{"formula": "Ba2SrNi3O9", "sg": "R-3c, rhombohedral", "case": "temperature: 600, bands: hse06, carriers: electrons, doping: 19", "xc": "AMSET without the carriers' screening of phonons (r²SCAN's bands fitted to HSE06's, with spin-orbit coupling)", "mobility of electrons at 600 K by AMSET [cm²/(V s)]": 1, "mobility of electrons at 600 K by AMSET along the second-best axis [cm²/(V s)]": 1, "share of polar phonons in the pure crystal's scattering of electrons at 600 K [%]": 98, "rate at which polar phonons scatter electrons in the pure crystal at 600 K [per ps]": 378.3, "mobility with 10¹⁹ electrons per cm³ at 600 K by AMSET [cm²/(V s)]": 1, "conductivity with 10¹⁹ electrons per cm³ at 600 K by AMSET [S/cm]": 1}
{"formula": "Tl4Si2Te5Se", "sg": "P21, monoclinic", "case": "temperature: 600, bands: hse06, carriers: electrons, doping: 19", "xc": "AMSET without the carriers' screening of phonons (r²SCAN's bands fitted to HSE06's, with spin-orbit coupling)", "mobility of electrons at 600 K by AMSET [cm²/(V s)]": 11, "mobility of electrons at 600 K by AMSET along the second-best axis [cm²/(V s)]": 8, "share of polar phonons in the pure crystal's scattering of electrons at 600 K [%]": 95, "rate at which polar phonons scatter electrons in the pure crystal at 600 K [per ps]": 200.5, "mobility with 10¹⁹ electrons per cm³ at 600 K by AMSET [cm²/(V s)]": 11, "conductivity with 10¹⁹ electrons per cm³ at 600 K by AMSET [S/cm]": 17}
{"formula": "zirconium(II) iodide", "sg": "P63/mmc, hexagonal", "case": "temperature: 600, bands: hse06, carriers: electrons, doping: 19", "xc": "AMSET without the carriers' screening of phonons (r²SCAN's bands fitted to HSE06's, with spin-orbit coupling)", "mobility of electrons at 600 K by AMSET [cm²/(V s)]": 512, "mobility of electrons at 600 K by AMSET along the second-best axis [cm²/(V s)]": 487, "share of polar phonons in the pure crystal's scattering of electrons at 600 K [%]": 19, "rate at which polar phonons scatter electrons in the pure crystal at 600 K [per ps]": 1.1, "mobility with 10¹⁹ electrons per cm³ at 600 K by AMSET [cm²/(V s)]": 115, "conductivity with 10¹⁹ electrons per cm³ at 600 K by AMSET [S/cm]": 185}